Task: estimate the PET-OMAD-S (machine-learned potential) result for VTa2CN2 (Pm, No. 6).
Answer: bulk modulus 278 GPa

Task: estimate the r2SCAN+rVV10 result for PtSn2S6 (C2/m, No. 12).
Answer: bulk modulus 39 GPa

Q: What does PBEsol give for ordered Ta0.25Nb0.75As (C2, No. 5)?
A: The bulk modulus is 181 GPa.

Q: What does SevenNet-0 (machine-learned potential) give for CuRuTa2 (Cmmm, No. 65) (remark: doubtful: it relaxed to a cell whose proportions differ from the given one's by over 8%)?
A: The bulk modulus is 199 GPa.

Task: estimate the MACE-MPA-0+D3(BJ) (machine-learned potential) result for ScBi3Se4Cl4 (Cm).
Answer: bulk modulus 26 GPa

Task: estimate the PBEsol result for SnTi2N (P63/mmc, No. 194).
Answer: bulk modulus 146 GPa

Q: What does PBEsol give for CdPb3Te4 (Pmmm, No. 47)?
A: The bulk modulus is 46 GPa.

Q: What does PBEsol give for Cd3HgZn2Se6 (P3m1)?
A: The bulk modulus is 55 GPa.